[DFT (r2SCAN)] TiRe4N3 (space group P6_3/mmc): bulk modulus = 389 GPa
[DFT (r2SCAN)] LuVSe2 (space group R-3m): bulk modulus = 75 GPa
[DFT (r2SCAN)] Fe5AlB2 (space group I4/mcm): bulk modulus = 173 GPa
[r²SCAN+rVV10] Hf4GeSe9 (space group R-3m): bulk modulus = 33 GPa
[r²SCAN+rVV10] MgGaF3 (space group R3m): bulk modulus = 70 GPa
[r²SCAN+U] Y2AlMoO6 (space group P2_1/c): bulk modulus = 202 GPa
[r²SCAN+U+rVV10] güggenite (Cu2MgO3): bulk modulus = 120 GPa
[r²SCAN+U] SmCuO2 (space group R-3m): bulk modulus = 121 GPa
[r²SCAN+rVV10] ordered K0.75Li0.25Br (space group R-3c): bulk modulus = 17 GPa
[r²SCAN+U] VF2 (space group P4_2/mnm): bulk modulus = 106 GPa
[DFT (r2SCAN)] BaAl4GeTe8 (space group C2): bulk modulus = 17 GPa
[r²SCAN+rVV10] AgPbBi3Te3 (space group Pm-3m): bulk modulus = 53 GPa
[DFT (r2SCAN)] VCr2Si6 (space group I4/mmm): bulk modulus = 204 GPa
[DFT (r2SCAN)] LiBa2GaP2H2 (space group P-4m2): bulk modulus = 47 GPa
[DFT (r2SCAN)] LuPd2Ag2 (space group C2/m): bulk modulus = 120 GPa
[DFT (r2SCAN)] CdSnIrO6 (space group P312): bulk modulus = 122 GPa